ilmenite-type ZnSnO3 [R-3], +3.6% uniaxial strain along [0001], other dimensions held by DFT (r2SCAN) -> lowest q = 0 optical phonon frequency ν_opt (minus sign if imaginary) 100.5 cm⁻¹
V₂ZnN₄ [Fd3̄m] by DFT (PBEsol) -> lowest q = 0 optical phonon frequency ν_opt (minus sign if imaginary) -366.0 cm⁻¹
Pb₂VI₆ [C2/m] by rVV10 -> lowest q = 0 optical phonon frequency ν_opt (minus sign if imaginary) 11.97 cm⁻¹
AlGaB₃N₅ [R3m], under an applied pressure of 5 GPa by PET-OMAD-S (machine-learned potential) -> lowest q = 0 optical phonon frequency ν_opt (minus sign if imaginary) 156.6 cm⁻¹
In8PAs6Sb [R3m] by DFT (r2SCAN) -> lowest q = 0 optical phonon frequency ν_opt (minus sign if imaginary) 22.02 cm⁻¹, direction-averaged lattice contribution to the thermal conductivity at room temperature 12.64 W/(m K), κL (⊥ c, 300 K) 13.48 W/(m K), c-axis lattice thermal conductivity at room temperature 10.97 W/(m K), lattice thermal conductivity (κxx + κyy + κzz)/3 at room temperature with one isotope per element 12.68 W/(m K)
Sn₃C [P3̄m1] by DFT (r2SCAN) -> lowest q = 0 optical phonon frequency ν_opt (minus sign if imaginary) -29.57 cm⁻¹
PtMoW₂ [Pmmm] by DFT (PBEsol) -> lowest q = 0 optical phonon frequency ν_opt (minus sign if imaginary) 36.89 cm⁻¹
Ba3HfSnPbO9 [P3m1] by MACE-MPA-0+D3(BJ) (machine-learned potential) -> lowest q = 0 optical phonon frequency ν_opt (minus sign if imaginary) 53.27 cm⁻¹
CoTe₅ [P2/m] by HISS (remark: doubtful: it relaxed to a cell whose proportions differ from the given one's by over 8%) -> lowest q = 0 optical phonon frequency ν_opt (minus sign if imaginary) -98.71 cm⁻¹
ordered ZnS₀.₆Se₀.₄ [R3̄m] by PET-MAD-S 1.6 (machine-learned potential) -> lowest q = 0 optical phonon frequency ν_opt (minus sign if imaginary) -66.20 cm⁻¹
SrO₄Br₂ [Ccce] by HSE06+D3 -> lowest q = 0 optical phonon frequency ν_opt (minus sign if imaginary) 73.97 cm⁻¹
ZnCaOTe [P6₃mc] by PET-OMAD-S (machine-learned potential) -> lowest q = 0 optical phonon frequency ν_opt (minus sign if imaginary) 46.67 cm⁻¹, direction-averaged lattice contribution to the thermal conductivity at room temperature 3.569 W/(m K), κL (⊥ c, 300 K) 4.232 W/(m K), c-axis lattice thermal conductivity at room temperature 2.242 W/(m K), lattice thermal conductivity (κxx + κyy + κzz)/3 at room temperature with one isotope per element 3.633 W/(m K)
PdNb₆Ta [I4/mmm] by DFT (PBEsol) -> lowest q = 0 optical phonon frequency ν_opt (minus sign if imaginary) 110.7 cm⁻¹, phonon resistivity ρph perpendicular to c at room temperature 21.07 μΩ cm, ρph(300 K) along c 40.84 μΩ cm, electron-phonon interaction constant lambda 0.541, electronic mean free path at room temperature 4.505 nm
ordered W₀.₂₅Mo₀.₇₅ [Cmmm] by EAM (force field) -> lowest q = 0 optical phonon frequency ν_opt (minus sign if imaginary) 100.2 cm⁻¹
Nb2N [P42/mnm] by DFT (PBEsol) -> lowest q = 0 optical phonon frequency ν_opt (minus sign if imaginary) -74.04 cm⁻¹
La₂SbTe [R3̄m] by DFT (r2SCAN) -> lowest q = 0 optical phonon frequency ν_opt (minus sign if imaginary) 94.35 cm⁻¹, phonon resistivity ρph perpendicular to c at room temperature 22.09 μΩ cm, ρph(300 K) along c 22.21 μΩ cm, electron-phonon interaction constant lambda 0.237, electronic mean free path at room temperature 9.817 nm